Simulation summary

Crystal & Case & Functional & Interlayer binding energy of the bilayer [J m⁻²] \\
\hline
bismuth telluride & 2D sheet, bilayer, parallel stacking, Te over Te & PET-OMat-S+D3(BJ) (machine-learned potential) & 0.200 \\
tin disulfide & 2D sheet, bilayer, 0° twist, S atop Sn & MACE-MPA-0+D3(BJ) (machine-learned potential) & 0.387 \\
InTe & sheet, two layers, turned 180°, Te over Te & r2SCAN+D3(BJ) & 0.137 \\
InGaS2 & sheet, two layers, turned 180°, S over a hollow & PET-OMat-S+D3(BJ) (machine-learned potential) & 0.281 \\
Bi$_2$Se$_2$Te & 2D sheet, double layer, interlayer rotation 180°, Se at the Te top site & PBE+D3(BJ) & 0.383 \\
WSTe & 2D sheet, 2L, θ = 180°, S-over-hollow registry & PET-OMAD-S+D3(BJ) (machine-learned potential) & 1.024 \\